Calculated properties

Compound, Symmetry, Case, Functional, E_vac − E_CBM [eV]
Ba3Cr2O8 (barium chromate(V)), "C2, no. 5", "(001) surface, Ba-terminated, with 3 O beneath, from the bulk band edges", HSE06 hybrid DFT, 1.28
CrP4 (chromium tetraphosphide), "C2/c, no. 15", "(110) surface, terminated by half a plane of P, with P beneath, from the bulk band edges", r2SCAN meta-GGA, 5.08